DFT results

We ran PBEsol on a Li-on-Ni substitution (6-fold site) in Ni₂Mo₃O₈ (P6₃mc, No. 186) (1 in every 4 substituted) (remark: doubtful: the cells may differ in a second way, such as a distortion that only some of them made, so their differences needn't come from the stated change) and found that its theoretical gap between the highest occupied and lowest unoccupied levels is 0.000 eV.

We ran LDA on In4GaAlSb6 (P3m1) and found that its theoretical gap between the highest occupied and lowest unoccupied levels is 0.000 eV.

We ran HSE06 on a neutral O-site vacancy (4-fold site) in Ca₂PtO₄ (Cmmm, No. 65) (supercell of 28 atoms) and found that its theoretical gap between the highest occupied and lowest unoccupied levels is 1.855 eV.

When a P-on-S substitution (site 2 of 3) in Cd₃HgS₃Te (Pmm2, No. 25) (1 in every 12 substituted) is calculated with HSE06, the theoretical gap between the highest occupied and lowest unoccupied levels is 0.000 eV.

We ran HSE06 on a Co-on-Si substitution (site 3 of 5) in SiGe (Pmm2, No. 25) (1 in every 16 substituted) and found that its theoretical gap between the highest occupied and lowest unoccupied levels is 0.000 eV.

We ran HLE16 on neutral interstitial Re in Re₂SeTe₃ (P1̄, No. 2) (supercell of 36 atoms) and found that its theoretical gap between the highest occupied and lowest unoccupied levels is 0.150 eV.

When a Ba-on-K substitution in CsKMgPb (Ama2, No. 40) (1 in every 8 substituted) is calculated with HSE06, the theoretical gap between the highest occupied and lowest unoccupied levels is 0.000 eV.

When a neutral Si-site vacancy (site 1 of 6) in SnGe₉Si₆ (R3m, No. 160) (supercell of 48 atoms) is calculated with r2SCAN+SOC, the theoretical gap between the highest occupied and lowest unoccupied levels is 0.000 eV.

When MgMnIn₄S₈ (R3m, No. 160) is calculated with AM05 (remark: not the ground state), the theoretical gap between the highest occupied and lowest unoccupied levels is 0.000 eV.

We ran PBEsol on a neutral Mg vacancy (site 1 of 2) in MgSnSb (P1) (24-atom cell) and found that its theoretical gap between the highest occupied and lowest unoccupied levels is 0.000 eV.

When an Er-on-Mg substitution (4-fold site) in Mg₃BN₃ (P6₃/mmc, No. 194) (1 in every 24 substituted) is calculated with HSE06, the theoretical gap between the highest occupied and lowest unoccupied levels is 0.000 eV.

We ran r²SCAN on a neutral Ge vacancy (site 3 of 9) in Sn7Ge9 (P3m1) (48-atom cell) (remark: doubtful: the moment doesn't fit the electron count, so bands are partly filled on this k-mesh) and found that its theoretical gap between the highest occupied and lowest unoccupied levels is 0.000 eV.